single CuInP2S6-type layer of CuLaP2Se6, uniform polarization reversal at fixed lattice, starting with the dipole pointing up, s is the path length over all atoms | r2SCAN+rVV10 (remark: not checked against measurements) | height of the mobile cation above the layer's middle at s = 0.27 Å 1.01 Å | height of the mobile cation above the layer's middle at s = 0.55 Å 0.78 Å | height of the mobile cation above the layer's middle at s = 0.86 Å 0.54 Å | height of the mobile cation above the layer's middle at s = 1.18 Å 0.32 Å | height of the mobile cation above the layer's middle at s = 1.46 Å 0.15 Å | height of the mobile cation above the layer's middle at s = 1.74 Å 0.00 Å